We ran r2SCAN on an ordered substitutional alloy with C occupying 1/8 of the Al sites in AlN (aluminum nitride) (space group P63mc) (wurtzite structure, neutral Al7CN8 cell of symmetry Cm, in tension along [0001], other stresses relaxed) (remark: the cell distorts with no load, and only one orientation of that was followed) and found that its total magnetization per 16-atom cell under 0% tensile strain is 1 Bohr magnetons, its total magnetization per 16-atom cell under 1% tensile strain is 1 Bohr magnetons, its total magnetization per 16-atom cell under 2.5% tensile strain is 1 Bohr magnetons, its total magnetization per 16-atom cell under 5% tensile strain is 1 Bohr magnetons, its total magnetization per 16-atom cell under 7.5% tensile strain is 1 Bohr magnetons and its total magnetization per 16-atom cell under 10% tensile strain is 1 Bohr magnetons.